r2SCAN meta-GGA gives the (111) surface of A15 Mo3Ga (Pm-3n) a surface energy per unit area of 3.11 J/m^2. r2SCAN+rVV10 gives a (0001) slab of Bi2Se6Sn3 (R-3m) a surface energy per unit area of 0.15 J/m^2. r2SCAN meta-GGA predicts that a (011) slab of Mo5O8Sn (P21/c) has a r2SCAN molecular adsorption energy of H2 of -0.22 eV. r2SCAN meta-GGA gives a (10-10) slab of C2SiTi3 MAX phase a r2SCAN-calculated hydrogen adsorption energy ΔE_H of -0.10 eV. HSE06 hybrid DFT predicts that KSmTe2 (R-3m) (remark: 4f levels left out) has a calculated E_gap of 1.94 eV. r2SCAN meta-GGA gives ThSi2-type Si2Y a shear modulus of 19 GPa and a Young's modulus E of 52 GPa. r2SCAN meta-GGA gives a (331) slab of AlW (Fd-3m) a work function φ of 4.71 eV. HSE06 hybrid DFT gives N24PbTa8Zn15 (P1) an E_f of -0.52 eV atom⁻¹. HSE06 hybrid DFT predicts that MgGeSb2 (I-42d) has a calculated minimum direct band gap of 0.93 eV and a bandgap calculated with spin–orbit coupling (SOC) of 0.75 eV. r2SCAN, against HSE06's band edges gives tin replacing bismuth in Al4Bi2O9 (Pbam) a defect donor level below the conduction band edge of 2.69 eV, a defect acceptor level above the valence band edge of 2.18 eV and a trap depth of the deepest defect level, relative to the nearest band edge of 1.91 eV. the study of a defect (r2SCAN, against HSE06's band edges) gives C on N's site in β-Si3N4 (P63/m) a formation energy of the defect with the Fermi level at mid-gap, under growth conditions that favour it of 1.53 eV. HSE06 hybrid DFT predicts that Mg2Ge2SbP3 (C2) has a calculated minimum direct band gap of 1.62 eV, a bandgap calculated with spin–orbit coupling (SOC) of 1.58 eV, a density ρ of 3.53 g/cm3 and an energy relative to competing phases of 70 meV atom⁻¹.